Relaxed structures from a DFT study of these cases, among others:
- the reaction HCl(g) → HCl(surface, split or whole) on AlN(10-10), with one OH on each top Al and one H on each top N, after adsorbing 1.1 HCl per nm²
- the removal of one surface atom as NH3(g) on AlN(10-10), with one OH on each top Al and one H on each top N, after adsorbing 1.1 HCl per nm²
- the reaction HCl(g) → HCl(surface, split or whole) on AlN(10-10), with one OH on each top Al and one H on each top N, after adsorbing 2.2 HCl per nm²
- the removal of one surface atom as NH3(g) on AlN(10-10), with one OH on each top Al and one H on each top N, after adsorbing 2.2 HCl per nm²
- the reaction HCl(g) → HCl(surface, split or whole) on AlN(10-10), with one OH on each top Al and one H on each top N, after adsorbing 4.3 HCl per nm²
- the removal of one surface atom as AlCl3(g) on AlN(10-10), with one OH on each top Al and one H on each top N, after adsorbing 4.3 HCl per nm²
- the removal of one surface atom as NH3(g) on AlN(10-10), with one OH on each top Al and one H on each top N, after adsorbing 4.3 HCl per nm²
- the reaction HCl(g) → HCl(surface, split or whole) on AlN(10-10), with one OH on each top Al and one H on each top N, after adsorbing 6.5 HCl per nm²

They can include metastable forms and reference structures, such as a clean host or a free molecule. Learned potentials proposed many of the starting structures, and made any amorphous part.

The starting surface (Al48H24N48O12), relaxed in r2SCAN+rVV10 with the first 66 atoms held:
132
Lattice="10.556 0 0 -4.6852 8.7729 0 0 0 33" pbc="T T F"
H 3.759 1.331 2
H 6.495 2.793 2.001
H -1.322 4.256 2
H 1.415 5.717 2.001
H 4.154 7.18 2
H -3.665 8.642 2.001
O 1.744 0.235 2.521
O 4.482 1.697 2.521
O 7.219 3.159 2.521
O -0.599 4.622 2.521
O 2.139 6.083 2.521
O 4.877 7.546 2.521
H 8.129 1.276 3.295
H 0.311 2.738 3.295
H 3.049 4.2 3.295
H 5.787 5.662 3.295
H -2.032 7.125 3.295
H 0.706 8.587 3.295
Al 1.777 6.558 4.15
Al 1.382 0.71 4.15
N 8.305 0.917 4.241
Al 4.12 2.172 4.15
N 0.487 2.38 4.241
Al 6.857 3.634 4.15
N 3.225 3.842 4.241
Al -0.961 5.096 4.15
N 5.963 5.304 4.241
N -1.856 6.766 4.241
Al 4.515 8.021 4.15
N 0.882 8.228 4.241
Al 6.636 0.75 5.088
N 3.014 0.944 5.072
Al -1.182 2.212 5.088
N 5.751 2.406 5.072
Al 1.556 3.675 5.088
N 8.489 3.868 5.072
Al 4.293 5.137 5.088
N 0.671 5.33 5.072
Al -3.525 6.599 5.088
N 3.409 6.792 5.072
Al -0.787 8.061 5.088
N -4.409 8.254 5.072
Al 0 -0.001 6.861
N 6.924 0.212 6.869
Al 2.738 1.462 6.861
N -0.894 1.675 6.868
Al 5.475 2.924 6.861
N 1.844 3.137 6.868
Al -2.343 4.386 6.861
N 4.582 4.599 6.869
Al 0.395 5.848 6.861
N -3.237 6.061 6.869
Al 3.133 7.31 6.861
N -0.499 7.523 6.869
Al 5.278 0.001 7.768
N 1.645 0.212 7.762
Al 8.015 1.463 7.768
N 4.383 1.675 7.762
Al 0.197 2.925 7.768
N 7.121 3.137 7.762
Al 2.935 4.387 7.768
N -0.697 4.599 7.762
Al 5.673 5.849 7.768
N 2.041 6.061 7.762
Al -2.145 7.311 7.768
N 4.778 7.523 7.762
Al 1.368 0.731 9.552
N 8.293 0.944 9.558
Al 4.106 2.194 9.552
N 0.475 2.406 9.558
Al 6.844 3.656 9.552
N 3.212 3.868 9.558
Al -0.974 5.118 9.552
N 5.95 5.33 9.558
Al 1.764 6.58 9.552
N -1.868 6.792 9.558
Al 4.501 8.042 9.552
N 0.87 8.255 9.558
Al 6.647 0.731 10.46
N 3.015 0.943 10.452
Al -1.171 2.193 10.459
N 5.752 2.405 10.452
Al 1.567 3.655 10.46
N -2.066 3.868 10.452
Al 4.304 5.117 10.46
N 0.672 5.33 10.452
Al -3.514 6.579 10.46
N 3.41 6.792 10.452
Al -0.776 8.042 10.46
N -4.409 8.254 10.452
Al -0.011 0.02 12.232
N 6.924 0.213 12.248
Al 2.728 1.482 12.232
N -0.895 1.675 12.248
Al 5.465 2.944 12.232
N 1.843 3.137 12.248
Al -2.353 4.406 12.232
N 4.581 4.6 12.248
Al 0.385 5.869 12.232
N -3.237 6.062 12.248
Al 3.123 7.33 12.232
N -0.499 7.524 12.248
N 1.66 0.187 13.079
N 4.398 1.649 13.079
N 7.136 3.112 13.079
N -0.683 4.574 13.078
N 2.055 6.036 13.079
N 4.793 7.498 13.079
Al 8.025 1.44 13.17
Al 0.207 2.901 13.17
Al 2.945 4.364 13.17
Al 5.683 5.826 13.17
Al -2.135 7.288 13.17
Al 0.602 8.75 13.17
H 1.46 0.533 14.025
H 4.199 1.995 14.025
H 6.937 3.457 14.025
H -0.883 4.919 14.025
H 1.856 6.381 14.025
H 4.593 7.844 14.025
O 8.218 0.876 14.799
O 0.397 2.337 14.799
O 3.137 3.799 14.799
O 5.875 5.261 14.799
O -1.943 6.724 14.799
O 0.794 8.185 14.799
H 8.925 1.273 15.318
H 1.104 2.735 15.32
H 3.843 4.197 15.32
H 6.58 5.659 15.322
H -1.235 7.122 15.318
H 1.497 8.583 15.323

The surface at one coverage (Al48ClH25N48O12), relaxed in r2SCAN+rVV10 with the first 66 atoms held:
134
Lattice="10.556 0 0 -4.6852 8.7729 0 0 0 33" pbc="T T F"
H 3.759 1.331 2
H 6.495 2.793 2.001
H -1.322 4.256 2
H 1.415 5.717 2.001
H 4.154 7.18 2
H -3.665 8.642 2.001
O 1.744 0.235 2.521
O 4.482 1.697 2.521
O 7.219 3.159 2.521
O -0.599 4.622 2.521
O 2.139 6.083 2.521
O 4.877 7.546 2.521
H 8.129 1.276 3.295
H 0.311 2.738 3.295
H 3.049 4.2 3.295
H 5.787 5.662 3.295
H -2.032 7.125 3.295
H 0.706 8.587 3.295
Al 1.777 6.558 4.15
Al 1.382 0.71 4.15
N 8.305 0.917 4.241
Al 4.12 2.172 4.15
N 0.487 2.38 4.241
Al 6.857 3.634 4.15
N 3.225 3.842 4.241
Al -0.961 5.096 4.15
N 5.963 5.304 4.241
N -1.856 6.766 4.241
Al 4.515 8.021 4.15
N 0.882 8.228 4.241
Al 6.636 0.75 5.088
N 3.014 0.944 5.072
Al -1.182 2.212 5.088
N 5.751 2.406 5.072
Al 1.556 3.675 5.088
N 8.489 3.868 5.072
Al 4.293 5.137 5.088
N 0.671 5.33 5.072
Al -3.525 6.599 5.088
N 3.409 6.792 5.072
Al -0.787 8.061 5.088
N -4.409 8.254 5.072
Al 0 -0.001 6.861
N 6.924 0.212 6.869
Al 2.738 1.462 6.861
N -0.894 1.675 6.868
Al 5.475 2.924 6.861
N 1.844 3.137 6.868
Al -2.343 4.386 6.861
N 4.582 4.599 6.869
Al 0.395 5.848 6.861
N -3.237 6.061 6.869
Al 3.133 7.31 6.861
N -0.499 7.523 6.869
Al 5.278 0.001 7.768
N 1.645 0.212 7.762
Al 8.015 1.463 7.768
N 4.383 1.675 7.762
Al 0.197 2.925 7.768
N 7.121 3.137 7.762
Al 2.935 4.387 7.768
N -0.697 4.599 7.762
Al 5.673 5.849 7.768
N 2.041 6.061 7.762
Al -2.145 7.311 7.768
N 4.778 7.523 7.762
Al 1.368 0.731 9.55
N 8.29 0.941 9.559
Al 4.106 2.193 9.552
N 0.475 2.405 9.551
Al 6.844 3.656 9.551
N 3.214 3.87 9.561
Al -0.974 5.119 9.551
N 5.946 5.328 9.561
Al 1.766 6.58 9.555
N -1.866 6.793 9.557
Al 4.501 8.04 9.554
N 0.872 8.255 9.563
N 3.016 0.939 10.449
N -2.063 3.868 10.445
N -4.408 8.252 10.448
Al 6.649 0.731 10.465
Al -1.17 2.193 10.451
N 5.752 2.405 10.45
Al 1.564 3.656 10.452
Al 4.304 5.115 10.475
N 0.671 5.334 10.454
Al -3.515 6.579 10.453
N 3.41 6.792 10.463
Al -0.775 8.039 10.46
Al -0.007 0.018 12.228
Al 2.72 1.487 12.224
N -0.889 1.668 12.228
Al 5.47 2.948 12.23
N 1.833 3.135 12.228
Al -2.355 4.41 12.226
Al 0.389 5.859 12.24
N -3.236 6.067 12.232
Al 3.127 7.323 12.247
N 6.924 0.207 12.268
N 4.58 4.601 12.276
N -0.494 7.522 12.261
N 7.142 3.111 13.045
Al 5.277 0.003 13.145
N 1.664 0.188 13.076
N 4.392 1.656 13.063
N -0.686 4.569 13.078
N 2.058 6.026 13.09
N 4.793 7.507 13.089
Al 8.045 1.457 13.166
Al 0.207 2.896 13.158
Al 2.939 4.34 13.185
Al 5.693 5.834 13.184
Al -2.145 7.286 13.165
H 1.475 0.551 14.018
H 4.23 2.025 14.009
H 6.947 3.367 14.019
H -0.884 4.898 14.03
H 4.626 7.84 14.046
H 1.901 6.318 14.06
O 8.478 1.09 14.801
O 0.568 2.402 14.782
O 3.147 3.764 14.799
O 6.012 5.394 14.827
O -2.028 6.678 14.788
H 2.362 3.369 15.203
H 6.815 5.801 15.189
Cl 0.801 8.267 15.245
H -0.185 2.025 15.257
H -1.423 7.082 15.415
H 7.815 1.236 15.484
H 5.811 3.824 15.636
O 5.961 2.869 15.813
H 5.122 2.565 16.17

The surface at one coverage (Al48ClH25N48O12), relaxed in r2SCAN+rVV10 with the first 66 atoms held:
134
Lattice="10.556 0 0 -4.6852 8.7729 0 0 0 33" pbc="T T F"
H 3.759 1.331 2
H 6.495 2.793 2.001
H -1.322 4.256 2
H 1.415 5.717 2.001
H 4.154 7.18 2
H -3.665 8.642 2.001
O 1.744 0.235 2.521
O 4.482 1.697 2.521
O 7.219 3.159 2.521
O -0.599 4.622 2.521
O 2.139 6.083 2.521
O 4.877 7.546 2.521
H 8.129 1.276 3.295
H 0.311 2.738 3.295
H 3.049 4.2 3.295
H 5.787 5.662 3.295
H -2.032 7.125 3.295
H 0.706 8.587 3.295
Al 1.777 6.558 4.15
Al 1.382 0.71 4.15
N 8.305 0.917 4.241
Al 4.12 2.172 4.15
N 0.487 2.38 4.241
Al 6.857 3.634 4.15
N 3.225 3.842 4.241
Al -0.961 5.096 4.15
N 5.963 5.304 4.241
N -1.856 6.766 4.241
Al 4.515 8.021 4.15
N 0.882 8.228 4.241
Al 6.636 0.75 5.088
N 3.014 0.944 5.072
Al -1.182 2.212 5.088
N 5.751 2.406 5.072
Al 1.556 3.675 5.088
N 8.489 3.868 5.072
Al 4.293 5.137 5.088
N 0.671 5.33 5.072
Al -3.525 6.599 5.088
N 3.409 6.792 5.072
Al -0.787 8.061 5.088
N -4.409 8.254 5.072
Al 0 -0.001 6.861
N 6.924 0.212 6.869
Al 2.738 1.462 6.861
N -0.894 1.675 6.868
Al 5.475 2.924 6.861
N 1.844 3.137 6.868
Al -2.343 4.386 6.861
N 4.582 4.599 6.869
Al 0.395 5.848 6.861
N -3.237 6.061 6.869
Al 3.133 7.31 6.861
N -0.499 7.523 6.869
Al 5.278 0.001 7.768
N 1.645 0.212 7.762
Al 8.015 1.463 7.768
N 4.383 1.675 7.762
Al 0.197 2.925 7.768
N 7.121 3.137 7.762
Al 2.935 4.387 7.768
N -0.697 4.599 7.762
Al 5.673 5.849 7.768
N 2.041 6.061 7.762
Al -2.145 7.311 7.768
N 4.778 7.523 7.762
Al 4.107 2.194 9.549
Al -0.973 5.118 9.546
Al 1.365 0.727 9.551
N 8.293 0.945 9.57
N 0.47 2.4 9.563
Al 6.845 3.647 9.56
N 3.209 3.868 9.557
N 5.951 5.33 9.565
Al 1.771 6.584 9.551
N -1.868 6.796 9.559
Al 4.497 8.042 9.554
N 0.877 8.255 9.563
N 3.016 0.945 10.44
N 5.738 2.397 10.444
Al 1.562 3.654 10.448
N -2.06 3.878 10.429
N 0.682 5.335 10.434
Al -0.775 8.046 10.448
Al 6.646 0.738 10.473
Al -1.176 2.204 10.472
Al 4.304 5.109 10.457
Al -3.509 6.578 10.46
N 3.414 6.79 10.466
N 6.137 8.25 10.454
Al 0.002 0.021 12.234
Al 2.716 1.47 12.217
N 1.832 3.121 12.244
Al 8.193 4.372 12.242
N 4.572 4.585 12.246
Al 0.364 5.853 12.207
Al 3.13 7.321 12.25
N -0.503 7.513 12.241
N 6.936 0.206 12.283
N -0.878 1.673 12.293
Al 5.52 2.934 12.257
N -3.213 6.07 12.268
O 1.675 0.155 12.885
O -0.665 4.543 12.871
N 7.136 3.155 13.05
N 4.378 1.627 13.075
Al 7.971 1.557 13.145
Al 5.709 5.776 13.123
N 2.03 6.014 13.075
Al -2.143 7.339 13.145
N 4.833 7.469 13.101
Al 0.194 2.966 13.157
Al 2.941 4.348 13.152
Al 0.598 8.738 13.171
H 4.209 1.979 14.024
H 1.825 6.343 14.025
H 4.658 7.791 14.058
O 0.605 2.737 14.82
O 3.301 3.906 14.8
O -1.956 7.009 14.826
O 0.719 8.121 14.796
N 5.83 5.282 14.981
H 6.618 4.645 15.096
H 4.978 4.763 15.242
H -1.087 7.252 15.177
Cl 8.285 0.948 15.258
H 2.539 3.542 15.271
H 1.336 8.53 15.408
H -0.081 2.544 15.461
H 5.944 6.105 15.622
H -3.347 7.756 16.059
H 5.779 8.564 16.214
N 6.269 7.71 16.459
H 6.358 7.699 17.467

The surface at one coverage (Al48ClH25N48O12), relaxed in r2SCAN+rVV10 with the first 66 atoms held:
134
Lattice="10.556 0 0 -4.6852 8.7729 0 0 0 33" pbc="T T F"
H 3.759 1.331 2
H 6.495 2.793 2.001
H -1.322 4.256 2
H 1.415 5.717 2.001
H 4.154 7.18 2
H -3.665 8.642 2.001
O 1.744 0.235 2.521
O 4.482 1.697 2.521
O 7.219 3.159 2.521
O -0.599 4.622 2.521
O 2.139 6.083 2.521
O 4.877 7.546 2.521
H 8.129 1.276 3.295
H 0.311 2.738 3.295
H 3.049 4.2 3.295
H 5.787 5.662 3.295
H -2.032 7.125 3.295
H 0.706 8.587 3.295
Al 1.777 6.558 4.15
Al 1.382 0.71 4.15
N 8.305 0.917 4.241
Al 4.12 2.172 4.15
N 0.487 2.38 4.241
Al 6.857 3.634 4.15
N 3.225 3.842 4.241
Al -0.961 5.096 4.15
N 5.963 5.304 4.241
N -1.856 6.766 4.241
Al 4.515 8.021 4.15
N 0.882 8.228 4.241
Al 6.636 0.75 5.088
N 3.014 0.944 5.072
Al -1.182 2.212 5.088
N 5.751 2.406 5.072
Al 1.556 3.675 5.088
N 8.489 3.868 5.072
Al 4.293 5.137 5.088
N 0.671 5.33 5.072
Al -3.525 6.599 5.088
N 3.409 6.792 5.072
Al -0.787 8.061 5.088
N -4.409 8.254 5.072
Al 0 -0.001 6.861
N 6.924 0.212 6.869
Al 2.738 1.462 6.861
N -0.894 1.675 6.868
Al 5.475 2.924 6.861
N 1.844 3.137 6.868
Al -2.343 4.386 6.861
N 4.582 4.599 6.869
Al 0.395 5.848 6.861
N -3.237 6.061 6.869
Al 3.133 7.31 6.861
N -0.499 7.523 6.869
Al 5.278 0.001 7.768
N 1.645 0.212 7.762
Al 8.015 1.463 7.768
N 4.383 1.675 7.762
Al 0.197 2.925 7.768
N 7.121 3.137 7.762
Al 2.935 4.387 7.768
N -0.697 4.599 7.762
Al 5.673 5.849 7.768
N 2.041 6.061 7.762
Al -2.145 7.311 7.768
N 4.778 7.523 7.762
Al 1.375 0.735 9.542
Al 4.099 2.191 9.542
Al 6.839 3.656 9.529
Al 4.507 8.045 9.53
N 8.293 0.941 9.56
N 0.478 2.415 9.57
N 3.203 3.871 9.57
Al -0.953 5.12 9.578
N 5.951 5.33 9.56
Al 1.748 6.564 9.578
N -1.864 6.79 9.571
N 0.868 8.251 9.572
N 3.022 0.928 10.428
N 5.755 2.401 10.416
N 8.471 3.86 10.413
N 3.424 6.807 10.412
N -4.403 8.248 10.418
Al 6.647 0.728 10.451
Al 9.38 2.196 10.45
Al 1.545 3.699 10.484
Al 4.303 5.125 10.452
N 0.653 5.362 10.536
Al -3.508 6.574 10.459
Al -0.762 8.01 10.492
Al 2.724 1.488 12.181
N 9.657 1.626 12.247
Al 5.479 2.94 12.179
Al 8.182 4.375 12.182
N 4.623 4.584 12.249
Al 3.159 7.329 12.182
Al 5.866 8.771 12.182
N 6.923 0.201 12.285
N 1.851 3.131 12.275
N -3.223 6.051 12.284
N -0.499 7.526 12.347
Al 0.402 5.837 12.544
O 1.665 0.181 12.846
O 4.412 1.633 12.82
O -0.734 4.405 12.822
O 2.217 5.982 12.815
O 7.14 3.055 12.882
O 4.831 7.459 12.876
Al 5.254 0.067 13.142
Al 8.028 1.468 13.194
Al 0.189 2.879 13.156
Al 2.987 4.373 13.184
Al 5.675 5.855 13.183
Al -2.185 7.357 13.213
N 0.407 5.765 14.646
N 8.354 1.239 14.943
N 0.456 2.714 14.936
N 3.212 4.021 14.92
H 0.522 4.795 14.968
N 5.87 5.62 14.956
H -0.518 6.085 14.991
N -2.116 7.079 14.99
H 1.119 6.318 15.109
H 9.154 0.69 15.227
Cl 5.333 0.092 15.292
H 1.201 2.119 15.273
H 6.435 4.874 15.339
H 4.113 3.916 15.354
H -2.995 6.755 15.388
H -0.378 2.512 15.477
H 2.479 3.69 15.527
H 7.602 1.047 15.587
H 5.08 5.767 15.569
H -1.703 7.776 15.595

The surface at one coverage (Al48Cl2H26N48O12), relaxed in r2SCAN+rVV10 with the first 66 atoms held:
136
Lattice="10.556 0 0 -4.6852 8.7729 0 0 0 33" pbc="T T F"
H 3.759 1.331 2
H 6.495 2.793 2.001
H -1.322 4.256 2
H 1.415 5.717 2.001
H 4.154 7.18 2
H -3.665 8.642 2.001
O 1.744 0.235 2.521
O 4.482 1.697 2.521
O 7.219 3.159 2.521
O -0.599 4.622 2.521
O 2.139 6.083 2.521
O 4.877 7.546 2.521
H 8.129 1.276 3.295
H 0.311 2.738 3.295
H 3.049 4.2 3.295
H 5.787 5.662 3.295
H -2.032 7.125 3.295
H 0.706 8.587 3.295
Al 1.777 6.558 4.15
Al 1.382 0.71 4.15
N 8.305 0.917 4.241
Al 4.12 2.172 4.15
N 0.487 2.38 4.241
Al 6.857 3.634 4.15
N 3.225 3.842 4.241
Al -0.961 5.096 4.15
N 5.963 5.304 4.241
N -1.856 6.766 4.241
Al 4.515 8.021 4.15
N 0.882 8.228 4.241
Al 6.636 0.75 5.088
N 3.014 0.944 5.072
Al -1.182 2.212 5.088
N 5.751 2.406 5.072
Al 1.556 3.675 5.088
N 8.489 3.868 5.072
Al 4.293 5.137 5.088
N 0.671 5.33 5.072
Al -3.525 6.599 5.088
N 3.409 6.792 5.072
Al -0.787 8.061 5.088
N -4.409 8.254 5.072
Al 0 -0.001 6.861
N 6.924 0.212 6.869
Al 2.738 1.462 6.861
N -0.894 1.675 6.868
Al 5.475 2.924 6.861
N 1.844 3.137 6.868
Al -2.343 4.386 6.861
N 4.582 4.599 6.869
Al 0.395 5.848 6.861
N -3.237 6.061 6.869
Al 3.133 7.31 6.861
N -0.499 7.523 6.869
Al 5.278 0.001 7.768
N 1.645 0.212 7.762
Al 8.015 1.463 7.768
N 4.383 1.675 7.762
Al 0.197 2.925 7.768
N 7.121 3.137 7.762
Al 2.935 4.387 7.768
N -0.697 4.599 7.762
Al 5.673 5.849 7.768
N 2.041 6.061 7.762
Al -2.145 7.311 7.768
N 4.778 7.523 7.762
Al 1.364 0.738 9.555
N 8.293 0.941 9.557
Al 4.108 2.195 9.555
N 0.473 2.406 9.556
Al 6.843 3.653 9.552
N 3.215 3.867 9.557
Al -0.971 5.113 9.554
N 5.949 5.332 9.559
Al 1.767 6.58 9.552
N -1.871 6.791 9.556
Al 4.5 8.042 9.558
N 0.871 8.256 9.555
N 8.491 3.86 10.446
N 0.679 5.322 10.441
Al -3.52 6.593 10.438
Al -0.785 8.056 10.428
Al 6.65 0.729 10.465
N 3.005 0.948 10.462
Al 9.385 2.187 10.46
N 5.753 2.405 10.454
Al 1.571 3.651 10.459
Al 4.303 5.116 10.466
N 3.41 6.792 10.459
N -4.406 8.262 10.47
N 6.939 0.214 12.249
Al 2.738 1.495 12.249
Al 5.465 2.941 12.239
N 1.836 3.14 12.248
Al 8.205 4.367 12.231
N 4.574 4.591 12.248
Al 0.415 5.844 12.225
N 7.237 5.982 12.201
Al 3.12 7.325 12.248
N -0.386 7.543 12.173
Al 10.533 0.017 12.257
N -0.893 1.681 12.25
H -2.757 6.572 12.82
H -1.171 7.415 12.815
N 4.401 1.652 13.08
N 7.134 3.093 13.087
N -0.702 4.598 13.065
N 2.065 6.024 13.087
N 4.79 7.49 13.1
Al 5.326 0.004 13.202
N 1.583 0.338 13.214
Al 8.035 1.433 13.186
Al 0.194 2.938 13.17
Al 2.948 4.356 13.192
Al 5.638 5.808 13.204
H -2.646 8.315 13.701
H 1.285 0.923 14.026
H 4.224 1.997 14.033
H 6.968 3.466 14.03
H -0.831 4.939 14.027
H 1.853 6.346 14.042
H 4.606 7.862 14.041
O -1.849 7.038 14.666
O 8.393 0.931 14.797
O 0.608 2.425 14.762
O 3.433 3.909 14.783
O 6.204 5.402 14.784
O 0.723 8.202 14.789
H -2.596 6.566 15.067
H 7.697 0.641 15.394
H -0.046 2.262 15.446
H 2.772 3.74 15.462
H 5.58 5.111 15.456
Al -0.464 7.405 15.756
Cl 0.338 5.444 16.247
Cl -1.151 8.529 17.414

The surface at one coverage (Al48Cl2H26N48O12), relaxed in r2SCAN+rVV10 with the first 66 atoms held:
136
Lattice="10.556 0 0 -4.6852 8.7729 0 0 0 33" pbc="T T F"
H 3.759 1.331 2
H 6.495 2.793 2.001
H -1.322 4.256 2
H 1.415 5.717 2.001
H 4.154 7.18 2
H -3.665 8.642 2.001
O 1.744 0.235 2.521
O 4.482 1.697 2.521
O 7.219 3.159 2.521
O -0.599 4.622 2.521
O 2.139 6.083 2.521
O 4.877 7.546 2.521
H 8.129 1.276 3.295
H 0.311 2.738 3.295
H 3.049 4.2 3.295
H 5.787 5.662 3.295
H -2.032 7.125 3.295
H 0.706 8.587 3.295
Al 1.777 6.558 4.15
Al 1.382 0.71 4.15
N 8.305 0.917 4.241
Al 4.12 2.172 4.15
N 0.487 2.38 4.241
Al 6.857 3.634 4.15
N 3.225 3.842 4.241
Al -0.961 5.096 4.15
N 5.963 5.304 4.241
N -1.856 6.766 4.241
Al 4.515 8.021 4.15
N 0.882 8.228 4.241
Al 6.636 0.75 5.088
N 3.014 0.944 5.072
Al -1.182 2.212 5.088
N 5.751 2.406 5.072
Al 1.556 3.675 5.088
N 8.489 3.868 5.072
Al 4.293 5.137 5.088
N 0.671 5.33 5.072
Al -3.525 6.599 5.088
N 3.409 6.792 5.072
Al -0.787 8.061 5.088
N -4.409 8.254 5.072
Al 0 -0.001 6.861
N 6.924 0.212 6.869
Al 2.738 1.462 6.861
N -0.894 1.675 6.868
Al 5.475 2.924 6.861
N 1.844 3.137 6.868
Al -2.343 4.386 6.861
N 4.582 4.599 6.869
Al 0.395 5.848 6.861
N -3.237 6.061 6.869
Al 3.133 7.31 6.861
N -0.499 7.523 6.869
Al 5.278 0.001 7.768
N 1.645 0.212 7.762
Al 8.015 1.463 7.768
N 4.383 1.675 7.762
Al 0.197 2.925 7.768
N 7.121 3.137 7.762
Al 2.935 4.387 7.768
N -0.697 4.599 7.762
Al 5.673 5.849 7.768
N 2.041 6.061 7.762
Al -2.145 7.311 7.768
N 4.778 7.523 7.762
Al 4.104 2.186 9.55
Al 6.846 3.651 9.548
Al -0.967 5.125 9.539
Al 1.761 6.583 9.548
Al 1.363 0.734 9.553
N 8.29 0.941 9.572
N 0.465 2.402 9.563
N 3.214 3.865 9.558
N 5.948 5.332 9.564
N -1.868 6.796 9.557
Al 4.502 8.042 9.556
N 0.88 8.262 9.571
N 3.011 0.938 10.448
N 5.748 2.394 10.436
Al 1.563 3.652 10.447
N -2.048 3.874 10.408
N 0.675 5.329 10.446
N 3.396 6.789 10.448
Al 6.661 0.732 10.501
Al 9.375 2.187 10.486
Al 4.301 5.114 10.46
Al -3.518 6.594 10.451
Al -0.771 8.044 10.454
N -4.411 8.273 10.463
Al 2.715 1.47 12.225
Al 5.495 2.912 12.218
N 1.841 3.131 12.226
Al -2.332 4.39 12.173
Al 0.397 5.863 12.224
N 7.33 6.036 12.239
Al 3.136 7.336 12.232
N -0.492 7.516 12.236
Al 10.496 0.024 12.265
N 6.95 0.223 12.34
N 9.612 1.685 12.309
N 4.602 4.565 12.265
O 7.185 3.099 12.796
O 4.835 7.377 12.811
N 1.634 0.163 13.077
N 4.393 1.638 13.055
N -0.692 4.567 13.064
Al 5.685 5.833 13.086
N 2.083 6.032 13.073
Al -2.124 7.277 13.148
Al 0.222 2.906 13.171
Al 2.947 4.339 13.164
Al 0.59 8.736 13.209
Al 7.953 1.498 13.388
H 1.482 0.491 14.037
H 4.262 2.001 14.007
H -0.892 4.917 14.008
H 1.87 6.363 14.022
O 0.727 2.6 14.806
O 3.206 3.871 14.809
O -1.955 6.712 14.783
O 0.626 8.015 14.8
N 5.992 5.463 14.936
Cl 9.125 0.406 15.034
H 6.067 4.452 15.109
H 2.444 3.384 15.165
H 6.891 5.877 15.224
H -1.188 7.085 15.24
Cl 6.567 2.07 15.301
H 0.128 2.133 15.396
H 1.009 8.589 15.474
H 5.238 5.811 15.603
H 3.259 5.456 16.229
H 3.441 7.101 16.353
N 3.847 6.203 16.593
H 3.865 6.131 17.602

The surface at one coverage (Al48Cl2H26N48O12), relaxed in r2SCAN+rVV10 with the first 66 atoms held:
136
Lattice="10.556 0 0 -4.6852 8.7729 0 0 0 33" pbc="T T F"
H 3.759 1.331 2
H 6.495 2.793 2.001
H -1.322 4.256 2
H 1.415 5.717 2.001
H 4.154 7.18 2
H -3.665 8.642 2.001
O 1.744 0.235 2.521
O 4.482 1.697 2.521
O 7.219 3.159 2.521
O -0.599 4.622 2.521
O 2.139 6.083 2.521
O 4.877 7.546 2.521
H 8.129 1.276 3.295
H 0.311 2.738 3.295
H 3.049 4.2 3.295
H 5.787 5.662 3.295
H -2.032 7.125 3.295
H 0.706 8.587 3.295
Al 1.777 6.558 4.15
Al 1.382 0.71 4.15
N 8.305 0.917 4.241
Al 4.12 2.172 4.15
N 0.487 2.38 4.241
Al 6.857 3.634 4.15
N 3.225 3.842 4.241
Al -0.961 5.096 4.15
N 5.963 5.304 4.241
N -1.856 6.766 4.241
Al 4.515 8.021 4.15
N 0.882 8.228 4.241
Al 6.636 0.75 5.088
N 3.014 0.944 5.072
Al -1.182 2.212 5.088
N 5.751 2.406 5.072
Al 1.556 3.675 5.088
N 8.489 3.868 5.072
Al 4.293 5.137 5.088
N 0.671 5.33 5.072
Al -3.525 6.599 5.088
N 3.409 6.792 5.072
Al -0.787 8.061 5.088
N -4.409 8.254 5.072
Al 0 -0.001 6.861
N 6.924 0.212 6.869
Al 2.738 1.462 6.861
N -0.894 1.675 6.868
Al 5.475 2.924 6.861
N 1.844 3.137 6.868
Al -2.343 4.386 6.861
N 4.582 4.599 6.869
Al 0.395 5.848 6.861
N -3.237 6.061 6.869
Al 3.133 7.31 6.861
N -0.499 7.523 6.869
Al 5.278 0.001 7.768
N 1.645 0.212 7.762
Al 8.015 1.463 7.768
N 4.383 1.675 7.762
Al 0.197 2.925 7.768
N 7.121 3.137 7.762
Al 2.935 4.387 7.768
N -0.697 4.599 7.762
Al 5.673 5.849 7.768
N 2.041 6.061 7.762
Al -2.145 7.311 7.768
N 4.778 7.523 7.762
Al 1.371 0.723 9.544
Al 4.114 2.187 9.547
Al 6.844 3.665 9.547
Al -0.979 5.12 9.542
Al 1.766 6.584 9.542
Al 4.494 8.042 9.548
N 8.279 0.945 9.574
N 0.468 2.399 9.563
N 3.224 3.868 9.563
N 5.954 5.344 9.576
N -1.869 6.793 9.569
N 0.868 8.255 9.568
N 3.02 0.928 10.432
N 5.758 2.412 10.425
Al 1.573 3.651 10.435
N 0.677 5.317 10.401
N 6.145 8.253 10.424
Al 6.629 0.726 10.495
Al 9.368 2.2 10.457
N -2.075 3.887 10.453
Al 4.306 5.133 10.474
Al -3.501 6.589 10.499
N 3.398 6.808 10.45
Al -0.765 8.021 10.488
Al 2.758 1.449 12.202
Al 5.486 2.939 12.196
N 1.862 3.094 12.239
Al -2.349 4.457 12.244
Al 0.409 5.833 12.176
Al 3.082 7.33 12.246
Al 5.86 8.755 12.189
N 6.881 0.22 12.333
N 9.655 1.638 12.269
N 4.612 4.593 12.279
N -3.218 6.121 12.344
N -0.463 7.459 12.277
O 4.45 1.622 12.841
O -0.615 4.475 12.804
O 2.094 5.909 12.804
O 1.641 0.171 12.892
O 7.16 3.112 12.871
O 4.775 7.485 12.87
Al 0.209 2.91 13.065
Al 7.983 1.501 13.178
Al 2.958 4.344 13.167
Al 5.661 5.896 13.218
Al -2.034 7.412 13.402
Al 0.487 8.728 13.381
N -1.053 8.655 14.627
H 3.281 0.807 14.861
N 0.304 2.596 14.943
N 3.131 3.792 14.878
N 8.272 1.565 14.988
N 5.586 5.688 15.004
Cl -1.843 5.875 15.096
Cl 1.716 7.755 15.105
H 1.053 1.956 15.195
H -0.639 2.149 15.17
H 4.042 4.02 15.267
H 8.135 0.699 15.496
H 7.695 2.258 15.454
H 4.807 6.1 15.502
H -0.824 8.209 15.506
H 0.428 3.429 15.559
H 2.441 4.035 15.577
H 6.408 5.718 15.585
H 0.944 5.718 16.324
N 0.699 4.859 16.814
H -0.251 5 17.139
H 1.292 4.805 17.634
